Relaxed structures from a DFT study of SiFN(CH3)2 adsorbed on Ni/Si-terminated NiSi(010) (axes b < a < c)

They can include metastable forms and reference structures, such as a clean host or a free molecule. Learned potentials proposed many of the starting structures, and made any amorphous part.

A slab (C2FH6NNi40Si41), relaxed in rev-vdW-DF2 with the first 32 atoms held:
91
Lattice="11.2008 0 0 -5.6004 10.3126 0 0 0 22.5" pbc="T T F"
Ni 1.742 0.04 6
Ni 7.342 0.04 6
Si -0.473 0.931 6
Si 5.128 0.931 6
Ni 1.058 2.618 6
Ni 6.659 2.618 6
Si 3.273 3.509 6
Si 8.873 3.509 6
Ni 1.742 5.196 6
Ni 7.343 5.196 6
Si -0.473 6.087 6
Si 5.128 6.087 6
Ni 1.058 7.774 6
Ni 6.659 7.774 6
Si -2.328 8.666 6
Si 3.273 8.666 6
Si 2.328 1.647 7.682
Si 7.928 1.647 7.682
Ni -1.058 2.538 7.682
Ni 4.542 2.538 7.682
Si 0.473 4.225 7.682
Si 6.073 4.225 7.682
Ni -1.742 5.117 7.682
Ni 3.858 5.117 7.682
Si -3.273 6.803 7.682
Si 2.328 6.803 7.682
Ni -1.058 7.695 7.682
Ni 4.542 7.695 7.682
Si 0.473 9.382 7.682
Si 6.073 9.382 7.682
Ni -1.742 10.273 7.682
Ni 3.858 10.273 7.682
Si 5.151 0.944 9.328
Ni 6.674 2.635 9.344
Si 3.257 3.538 9.329
Si -0.463 6.082 9.347
Si 5.146 6.075 9.335
Ni 6.646 7.782 9.339
Si -2.363 8.665 9.331
Si 3.262 8.685 9.343
Ni 1.718 0.047 9.385
Ni 7.355 0.052 9.371
Si -0.496 0.937 9.38
Ni 1.037 2.628 9.374
Si 8.892 3.504 9.373
Ni 1.743 5.214 9.359
Ni 7.358 5.206 9.357
Ni 1.066 7.782 9.383
Si 2.385 1.677 10.992
Ni 4.541 2.567 10.955
Si 0.45 4.226 11.035
Si 6.089 4.224 11.017
Ni -1.733 5.12 11.037
Ni 3.895 5.125 11.037
Ni -1.09 7.675 10.98
Ni 4.521 7.666 10.956
Si 0.404 9.39 11.002
Ni -1.733 10.276 10.966
Si 7.929 1.646 11.054
Ni -1.094 2.531 11.131
Si -3.295 6.821 11.06
Si 2.361 6.8 11.072
Si 6.043 9.329 11.055
Ni 3.876 10.27 11.112
Ni 1.822 0.064 12.46
Ni 7.225 0.098 12.54
Ni 1.12 2.66 12.537
Ni 0.987 7.814 12.513
Ni 6.618 2.656 12.568
Ni 1.749 5.203 12.576
Ni 7.35 5.232 12.578
Si -2.382 8.615 12.633
Si -0.305 0.915 12.69
Si 5.097 0.952 12.67
Si 3.258 3.466 12.686
Si 8.763 3.507 12.711
Si -0.401 6.048 12.672
Si 5.247 6.025 12.665
Ni 6.618 7.84 12.749
Si 3.088 8.668 12.676
Si 4.964 8.634 14.087
N 10.565 0.236 14.467
H 8.445 0.501 14.467
H 1.444 0.188 14.951
C 9.31 0.683 15.129
H 9.366 1.762 15.337
C 0.506 0.576 15.374
H 0.587 1.67 15.475
F 4.822 8.142 15.637
H 9.166 0.127 16.067
H 0.33 0.117 16.357

A slab (C2FH6NNi40Si41), relaxed in rev-vdW-DF2 with the first 32 atoms held:
91
Lattice="11.2008 0 0 -5.6004 10.3126 0 0 0 22.5" pbc="T T F"
Ni 1.742 0.04 6
Ni 7.342 0.04 6
Si -0.473 0.931 6
Si 5.128 0.931 6
Ni 1.058 2.618 6
Ni 6.659 2.618 6
Si 3.273 3.509 6
Si 8.873 3.509 6
Ni 1.742 5.196 6
Ni 7.343 5.196 6
Si -0.473 6.087 6
Si 5.128 6.087 6
Ni 1.058 7.774 6
Ni 6.659 7.774 6
Si -2.328 8.666 6
Si 3.273 8.666 6
Si 2.328 1.647 7.682
Si 7.928 1.647 7.682
Ni -1.058 2.538 7.682
Ni 4.542 2.538 7.682
Si 0.473 4.225 7.682
Si 6.073 4.225 7.682
Ni -1.742 5.117 7.682
Ni 3.858 5.117 7.682
Si -3.273 6.803 7.682
Si 2.328 6.803 7.682
Ni -1.058 7.695 7.682
Ni 4.542 7.695 7.682
Si 0.473 9.382 7.682
Si 6.073 9.382 7.682
Ni -1.742 10.273 7.682
Ni 3.858 10.273 7.682
Ni 1.736 0.054 9.343
Si 5.129 0.933 9.337
Ni 6.647 2.626 9.33
Si 3.256 3.531 9.35
Si 8.851 3.52 9.337
Si -0.442 6.098 9.341
Si -2.347 8.685 9.33
Ni 7.353 0.043 9.355
Si -0.472 0.921 9.355
Ni 1.049 2.625 9.354
Ni 1.756 5.214 9.379
Ni 7.328 5.211 9.389
Si 5.111 6.089 9.374
Ni 1.087 7.792 9.399
Ni 6.643 7.783 9.353
Si 3.282 8.662 9.361
Si 7.93 1.642 11.017
Ni -1.087 2.53 10.992
Ni 4.501 2.527 10.986
Si 0.44 4.204 11.022
Si 6.041 4.18 11.019
Ni -1.72 5.128 11.001
Si -3.226 6.844 11.011
Ni -1.047 7.724 10.97
Si 0.442 9.441 11.026
Si 6.06 9.374 11.025
Ni -1.744 10.29 11.027
Ni 3.864 10.259 11.049
Si 2.292 1.607 11.055
Ni 3.886 5.121 11.121
Si 2.378 6.82 11.095
Ni 4.527 7.674 11.063
Ni 1.704 5.205 12.544
Ni 7.379 5.209 12.47
Ni 1.044 7.871 12.526
Ni 1.688 0.04 12.628
Ni 7.277 0.138 12.586
Ni 1.009 2.623 12.575
Ni 6.663 2.651 12.569
Si 3.146 3.435 12.631
Si -0.392 6.112 12.613
Ni 6.696 7.828 12.623
Si -2.382 8.647 12.62
Si -0.461 0.907 12.693
Si 5.138 0.962 12.708
Si 8.812 3.473 12.654
Si 5.287 6.022 12.729
Si 3.184 8.773 12.78
Si 5.064 8.242 14.117
H 2.598 6.356 14.377
N 4.721 6.384 14.548
C 3.383 6.061 15.093
H 6.753 6.157 15.165
H 3.303 4.984 15.299
C 5.749 5.875 15.508
H 5.683 4.779 15.569
F 5.209 8.818 15.635
H 3.227 6.623 16.028
H 5.564 6.318 16.498

A slab (C2FH6NNi40Si41), relaxed in rev-vdW-DF2 with the first 32 atoms held:
91
Lattice="11.2008 0 0 -5.6004 10.3126 0 0 0 22.5" pbc="T T F"
Ni 1.742 0.04 6
Ni 7.342 0.04 6
Si -0.473 0.931 6
Si 5.128 0.931 6
Ni 1.058 2.618 6
Ni 6.659 2.618 6
Si 3.273 3.509 6
Si 8.873 3.509 6
Ni 1.742 5.196 6
Ni 7.343 5.196 6
Si -0.473 6.087 6
Si 5.128 6.087 6
Ni 1.058 7.774 6
Ni 6.659 7.774 6
Si -2.328 8.666 6
Si 3.273 8.666 6
Si 2.328 1.647 7.682
Si 7.928 1.647 7.682
Ni -1.058 2.538 7.682
Ni 4.542 2.538 7.682
Si 0.473 4.225 7.682
Si 6.073 4.225 7.682
Ni -1.742 5.117 7.682
Ni 3.858 5.117 7.682
Si -3.273 6.803 7.682
Si 2.328 6.803 7.682
Ni -1.058 7.695 7.682
Ni 4.542 7.695 7.682
Si 0.473 9.382 7.682
Si 6.073 9.382 7.682
Ni -1.742 10.273 7.682
Ni 3.858 10.273 7.682
Si -0.429 0.937 9.318
Ni 1.069 2.64 9.34
Si 8.868 3.53 9.335
Ni 7.339 5.209 9.345
Si -0.459 6.109 9.343
Si 3.252 8.646 9.345
Ni 1.764 0.048 9.367
Ni 7.32 0.04 9.396
Si 5.116 0.948 9.367
Ni 6.647 2.63 9.367
Si 3.291 3.507 9.37
Ni 1.759 5.2 9.366
Si 5.124 6.092 9.356
Ni 1.05 7.79 9.355
Ni 6.659 7.79 9.364
Si -2.32 8.677 9.365
Ni 3.878 10.255 10.932
Si 2.318 1.663 11.027
Si 8.014 1.673 10.977
Ni -1.038 2.545 10.967
Si 0.48 4.222 11.045
Si 6.052 4.227 11.031
Ni -1.711 5.143 10.995
Si -3.293 6.775 11.032
Si 2.339 6.791 11.037
Ni 4.522 7.677 11.036
Ni 4.51 2.527 11.115
Ni 3.881 5.109 11.06
Ni -1.098 7.705 11.072
Si 0.449 9.353 11.078
Si 6.06 9.392 11.053
Ni -1.721 10.298 11.092
Ni 7.432 0.087 12.486
Ni 6.791 2.688 12.508
Si 10.705 0.873 12.635
Ni 0.991 2.606 12.603
Ni 1.721 5.23 12.588
Ni 7.358 5.203 12.566
Ni 1.085 7.791 12.589
Ni 6.596 7.782 12.57
Si -2.546 8.65 12.58
Ni 1.715 0.143 12.715
Si 5.339 0.97 12.666
Si 8.914 3.522 12.67
Si 5.201 6.018 12.729
Si -0.409 6.061 12.69
Si 3.229 8.637 12.682
Si 3.183 3.53 12.768
Si 2.79 1.583 14.099
N 4.598 1.015 14.451
H 5.302 3.018 14.712
H -1.48 9.259 14.709
C 5.326 2.055 15.244
H 0.163 9.733 15.237
C -0.892 10.047 15.203
H 6.372 1.743 15.381
F 2.343 1.805 15.65
H 4.837 2.171 16.222
H -1.281 10.187 16.223

A slab (C2FH6NNi40Si41), relaxed in rev-vdW-DF2 with the first 32 atoms held:
91
Lattice="11.2008 0 0 -5.6004 10.3126 0 0 0 22.5" pbc="T T F"
Ni 1.742 0.04 6
Ni 7.342 0.04 6
Si -0.473 0.931 6
Si 5.128 0.931 6
Ni 1.058 2.618 6
Ni 6.659 2.618 6
Si 3.273 3.509 6
Si 8.873 3.509 6
Ni 1.742 5.196 6
Ni 7.343 5.196 6
Si -0.473 6.087 6
Si 5.128 6.087 6
Ni 1.058 7.774 6
Ni 6.659 7.774 6
Si -2.328 8.666 6
Si 3.273 8.666 6
Si 2.328 1.647 7.682
Si 7.928 1.647 7.682
Ni -1.058 2.538 7.682
Ni 4.542 2.538 7.682
Si 0.473 4.225 7.682
Si 6.073 4.225 7.682
Ni -1.742 5.117 7.682
Ni 3.858 5.117 7.682
Si -3.273 6.803 7.682
Si 2.328 6.803 7.682
Ni -1.058 7.695 7.682
Ni 4.542 7.695 7.682
Si 0.473 9.382 7.682
Si 6.073 9.382 7.682
Ni -1.742 10.273 7.682
Ni 3.858 10.273 7.682
Si 5.156 0.94 9.317
Ni 1.036 2.624 9.339
Ni 6.663 2.628 9.342
Si 3.247 3.521 9.332
Si 8.857 3.525 9.345
Si -0.456 6.098 9.348
Si 5.14 6.096 9.339
Ni 6.648 7.79 9.34
Si -2.363 8.665 9.33
Ni 1.726 0.044 9.37
Ni 7.365 0.041 9.359
Si -0.477 0.904 9.372
Ni 1.746 5.218 9.369
Ni 7.335 5.222 9.396
Ni 1.078 7.791 9.386
Si 3.287 8.67 9.36
Si 7.946 1.611 11.035
Si 2.338 1.672 10.998
Ni -1.078 2.534 11.001
Ni 4.516 2.527 10.981
Si 0.437 4.222 11.015
Si 6.039 4.19 11.02
Ni -1.744 5.144 11.018
Ni 3.874 5.119 11.003
Ni -1.088 7.715 10.981
Ni 4.552 7.678 11.027
Si 0.433 9.412 11.007
Ni -1.736 10.296 10.953
Si 2.382 6.834 11.079
Si -3.296 6.872 11.091
Si 6.114 9.301 11.105
Ni 3.897 10.238 11.104
Ni 1.806 0.119 12.541
Ni 6.638 2.617 12.549
Ni 1.732 5.222 12.533
Ni 7.347 5.201 12.494
Ni 1.014 7.844 12.519
Ni 7.284 0.073 12.576
Si -0.341 0.951 12.607
Ni 1.076 2.677 12.556
Si 3.207 3.492 12.643
Si 8.775 3.466 12.636
Si -0.383 6.082 12.616
Si 5.139 0.894 12.682
Si 5.226 6.005 12.655
Si -2.311 8.712 12.664
Ni 6.756 7.846 12.814
Si 3.172 8.664 12.774
Si 4.384 7.356 14.33
N 6 7.993 14.812
H 5.338 10.008 14.989
H 6.78 6.037 15.167
C 6.001 9.301 15.504
H -4.183 9.723 15.508
C 6.793 7.034 15.628
F 3.615 6.955 15.704
H -3.363 7.38 15.678
H 5.655 9.182 16.546
H 6.385 6.967 16.651
